SnSSe (R3m) by optB88-vdW => N(E) within ~0.2 eV of EF 0.408 states/eV per atom, avg. Fermi velocity vF 5.420 10⁵ m/s
Rb2KFe2F7 (I4/mmm) by r2SCAN => largest single-site spin moment (m_max) 3.670 μ_B
MgInAlO4 (R3m), +0.8% biaxial strain in the (0001) plane by PBEsol => volume 11.3 Å³ per atom
Sn2Si3 (Cm) by PET-MAD-S 1.6 (machine-learned potential) => volume 25.6 Å³ per atom